Calculated properties

- Au2NaK3P2 in P21/m, monoclinic: r2SCAN+rVV10 volume 25.7 Å³ per atom
- KB2F7 in C2: r2SCAN meta-GGA volume 14.3 Å³ per atom
- Na5Pt2H6Cl in I-4m2: DFT (PBEsol) volume 13.8 Å³ per atom
- LaLi3O3 in P63/mmc, hexagonal: HSE06 hybrid DFT volume 13.5 Å³ per atom
- MoNbNaO6 in R3, rhombohedral: r2SCANh volume 12.7 Å³ per atom
- NiY2Te6 in Amm2, orthorhombic: DFT (PBEsol) volume 26.5 Å³ per atom
- Si2PS3 in P2/m, monoclinic: HSE06+D3 volume 21.2 Å³ per atom
- HfMgF6 in R-3, rhombohedral: r2SCAN meta-GGA volume 15.1 Å³ per atom